Computed values

| Formula | Space group | System | Theory | Remark | Result |
|---|---|---|---|---|---|
| h-BN | P6_3/mmc, #194 | Be_B, at the measured lattice, charge 0, spin 1/2, about C2v symmetry, nucleus: N with 2 B at 1.44 Å and 1 Be at 1.58 Å, with the most spin | r2SCAN on HSE06 geometries | in a test radical the isotropic part was over 25% off the all-electron value | ¹⁴N Fermi contact hyperfine constant 18.8 MHz; nitrogen-14 anisotropic hyperfine parameter (A∥ − a)/2 16.6 MHz |
| β-Si3N4 | - | (C_Si + Ge_Si) complex, charge -1, spin 1/2, about C1 symmetry, nucleus: N with 2 Si at 1.63 Å, 2.45 Å from the atom with the most spin | HSE06 | - | ¹⁴N Fermi contact hyperfine constant 17.7 MHz; nitrogen-14 anisotropic hyperfine parameter (A∥ − a)/2 1.43 MHz; ¹⁴N nuclear quadrupole coupling constant 0.88 MHz; EFG asymmetry (V_xx − V_yy)/V_zz 0.82; atomic spin population (Voronoi partitioning) 0.034 electrons; s contribution to the site's PAW-sphere spin magnetisation 0.006 electrons |
| wurtzite GaN | - | (As_N + H_i) complex, charge 0, spin 1/2, about Cs symmetry, nucleus: N with 4 Ga at 1.90 to 1.96 Å, 1.96 Å from the atom with the most spin, mean of 2 alike | r2SCAN on HSE06 geometries | this charge is never the stable one; in a test radical the isotropic part was over 25% off the all-electron value | ¹⁴N Fermi contact hyperfine constant 31.0 MHz; nitrogen-14 anisotropic hyperfine parameter (A∥ − a)/2 3.09 MHz |
| 2H-AlN | - | (Ca_Al + V_N) complex, charge +1, spin 1/2, about Cs symmetry, nucleus: N with 4 Al at 1.85 to 1.93 Å, 1.85 Å from the atom with the most spin, mean of 2 alike | PBEsol on HSE06 geometries | - | ¹⁴N Fermi contact hyperfine constant 4.74 MHz; nitrogen-14 anisotropic hyperfine parameter (A∥ − a)/2 1.00 MHz; ¹⁴N nuclear quadrupole coupling constant 0.54 MHz; atomic spin population (Voronoi partitioning) 0.020 electrons |